Computed values

According to MACE-MPA-0 (machine-learned potential), rhombohedral Ag2TaSbO6 (space group R-3, No. 148) has a heat of formation of -1.60 eV per atom. At the PBE+D4 level, trigonal Tl6Al5GaS3Se9 (space group P31m, No. 157) (remark: doubtful: it includes the strain energy of another functional's geometry) shows a heat of formation of -0.37 eV per atom. Experiment gives SiO2 (alpha quartz, P3121) a formation enthalpy of -910.94 kJ/mol, or -3.1471 eV/atom. According to SevenNet-0+D3(BJ) (machine-learned potential), seifertite (SiO2) (space group Pbcn) has a heat of formation of -2.71 eV per atom. According to GGA-PBE, monoclinic Cd3Zn2S2Se3 (space group Cm, No. 8) has a heat of formation of -0.66 eV per atom. At the PET-OMat-S (machine-learned potential) level, In2GaAlN4 (space group P3m1) shows a heat of formation of -0.38 eV per atom. According to GGA-PBEsol, Mg12Co5Ni (space group C222) has a heat of formation of 0.04 eV per atom. At the PET-OMAD-S+D3(BJ) (machine-learned potential) level, monoclinic MgHgI4 (space group P21/m, No. 11) shows a heat of formation of -0.94 eV per atom. According to LDA, trigonal MgSn2Br6 (space group P-31m, No. 162) has a heat of formation of -1.22 eV per atom.